DFT results

According to r²SCAN+rVV10, a wurtzite-phase AlN(0001) layer between two aluminum (110) contacts held at the same potential (8 cation layers, mismatch taken up by straining the fcc Al, abrupt interfaces, no domain walls, layers counted from the electrode the polarization points away from) (remark: not checked against measurements) has an average Bader charge of the cations in cation plane 7 of 2.39 e and an average Bader charge of the cations in cation plane 8 of 2.15 e.